When ordered W0.5Mo0.5S2 (space group C2/m) (at 6 GPa) is calculated with PET-OMAD-S+D3(BJ) (machine-learned potential), the volume per atom is 15 A^3/atom.